When a sheet of ScInS3 (P21/m) (1 layer) is calculated with LDA, the electron affinity is 4.8 eV.
We ran r²SCAN+D3(BJ)-ATM on a neutral In interstitial in In4Ga3Te6Se (P-1) (28-atom cell) and found that its density of states within about 0.4 eV of the Fermi level is 0.391 states/eV per atom.
When Zn substituting for Ga in a sheet of GaRhSe₃ (1 in 4) is calculated with vdW-DF2 (remark: doubtful: it includes the strain energy of another functional's geometry), the substitution energy is 0.4 eV.
We ran r2SCAN on KAt (001) (Fm3̄m) (14.4 Å film) and found that its electron affinity is 1.9 eV.
We ran r²SCAN+D3(BJ)-ATM+SOC on In substituting for Mg in MgCa₂Ba (P4/mmm) (1 in 8) and found that its substitution energy is -1.2 eV.
When Co substituting for Pt in Ni₉Pt₂Fe (P4/mmm) (1 in 8) is calculated with PET-OMat-S (machine-learned potential), the substitution energy is 0.4 eV.
We ran PBEsol+D3 on Ga₂InAl₅P₂As₆ (Cm) (remark: doubtful: it includes the strain energy of another functional's geometry) and found that its energy of mixing from In3GaPAs3 and Al3GaPAs3 in the P3m1 structure is 0.594 meV/atom.
We ran rVV10 on neutral antisite Te on the Se sublattice (site 2 of 3) in In₈Te₄Se₃S (P3m1) (48-atom cell) and found that its computed gap between filled and empty levels is 0.040 eV.
When HgMgS₂ (010) (Cm) (10.3 Å film) is calculated with MACE-MPA-0 (machine-learned potential), the surface energy is 0.3 J/m2.
We ran PBEsol on Ni₂CoSi₃ (P4/mmm) and found that its reflectance at 589 nm is 52.78 %, its refractive index at 589 nm is 2.540, its extinction coefficient at 589 nm is 2.998, its refractive index at 193 nm is 2.466 and its extinction coefficient at 193 nm is 3.745.
When the (100) surface of Hf2N2Se (Immm) (5.3 Å film) is calculated with PBEsol, the surface energy is 2.0 J/m2.
We ran MS0 on In4Al2P3As3 (R3) and found that its hole mass (harmonic mean over directions) is 0.192 m_e.
We ran rev-vdW-DF2 on Bi₈SeS₅Te₆ (Pm) and found that its volume is 30 Å³/atom.
When neutral antisite P on the In sublattice (site 4 of 6) in In₃PSb₂ (P3m1) (36-atom cell) is calculated with B1WC (remark: doubtful: the k-mesh, or the interpolation on it, may be too coarse), the computed widest gap near the Fermi level is 0.386 eV and the computed gap between filled and empty levels is 0.386 eV.
We ran r2SCAN on Cu substituting for Au in Au₂Pd₉Mn (P4/mmm) (1 in 4) and found that its density of states within about 0.4 eV of the Fermi level is 0.911 states/eV per atom and its largest spin moment on one atom is 4.277 μB.
When Rh₅Cr (101̄0) (P6̄2m) (8.0 Å film) is calculated with r2SCAN, the work function is 4.4 eV.